formula	case	theory	remark	integrated spin magnetization in the atom's Voronoi volume [electrons]
silicon (Si)	Sb_Si-Va_Si, charge 0, spin 1/2, about Cs symmetry, nucleus: Si with 3 Si at 2.36 to 2.50 Å, 3.67 Å from the atom with the most spin, mean of 2 alike	r²SCAN on HSE06 geometries	the ground state is unsure	0.018